Calculated properties

According to anisotropic Eliashberg theory in r2SCAN, NaPb7S8 in P4/mmm, #123 has a Tc (anisotropic Eliashberg, r2SCAN) of 2.4 K. According to a learned potential, quasi-harmonic to first order, on a structure that the potential relaxed and DFT didn't, As2NdNi2 in I4/mmm, #139 has a thermal expansion coefficient along the c axis at room temperature from a machine-learned potential of 12.2 ppm/°C. According to r2SCAN+D4, lutetium chloride (LuCl3) in P6_3/mmc, #194 has a closest approach in energy of the top valence band to the next lower band around the VBM of 0.33 eV, a mh* along the lightest direction of 1.34 m0, a hole effective mass in the heaviest direction of 15.91 m0, an energy separation to the next band at the valence band maximum of 0.41 eV and a limited density-of-states mass mde for electrons of 0.97 m0. At the LDA level, GdLiS2 in R-3m, #166 shows an inverse absorption coefficient α⁻¹ at 30.4 nm from time-dependent density functional theory of 32.0 nm, an inverse absorption coefficient α⁻¹ at 58.4 nm from time-dependent density functional theory of 25.5 nm, a TDDFT reflectance at 30.4 nm of 0.48 %, a TDDFT reflectance at 58.4 nm of 2.8 % and a ratio of the absorption depth at 30.4 nm to that at 58.4 nm of 1.3. At the r2SCAN level, BiLaRh in F-43m, #216 shows an atomic volume of 27 Å³ per atom. According to r2SCAN, O7PVZr in P2_13, #198 has an atomic volume of 16 Å³ per atom. At the r2SCAN level, Al8CuPt3 in P4/mmm, #123 shows a density of 7.11 g/cc, a formation energy with respect to competing phases of 3 meV atom⁻¹, a cohesive energy of the solid of 4.91 eV/atom and a Fermi-level density of states of 0.36 per eV per atom. At the r2SCAN level, FeGaIr2 in Fm-3m, #225 shows an atomic volume of 14 Å³ per atom.